Calculated properties

Σ13(431)[-111] STGB in bcc Fe by r2SCAN (remark: this method missed its lab check; r2SCAN probably overstates its magnetism) -> grain boundary energy 1.300 J/m², excess volume per area 0.18 Å
Σ65 (810)[001] symmetric tilt grain boundary in fcc Ir by r2SCAN (remark: this method missed its lab check) -> grain boundary energy 1.885 J/m², excess volume per area 0.35 Å
asymmetric Σ3 (33-2)//(-1 -1 14) tilt boundary about [1-10] in BCC Ta by PBEsol (remark: the same calculation in r2SCAN missed its lab check) -> grain boundary energy 0.821 J/m²
Σ13[001](510) symmetrical tilt grain boundary in FCC copper by PBEsol (remark: the same calculation in r2SCAN missed its lab check) -> grain boundary energy 0.985 J/m²